With PBEsol on HSE06 geometries, we obtain for Ag on Ga's site in zinc-blende GaAs in F-43m (charge -1, spin 1/2, about C1 symmetry, nucleus: As with 3 Ga at 2.42 to 2.44 Å and 1 Ag at 2.55 Å, with the most spin) (remark: sensitive to the k-mesh; the isotropic part lacks core polarization; in a test radical the isotropic part was over 25% off the all-electron value) an isotropic part of the ⁷⁵As hyperfine interaction of 93.6 MHz and a ⁷⁵As anisotropic HFCC (A∥ − A_iso)/2 of 70.2 MHz.